Calculated properties

hexagonal Rb-Pb-Bi compound RbPbBi (P63mc), +1% biaxial strain in the (11-20) plane; N12; volume 44 Å³/atom
cubic Pt-Ti compound PtTi (P213); PBEsol; elastic constant C11 202.5 GPa; elastic constant C12 190.3 GPa; elastic constant C44 -1.85 GPa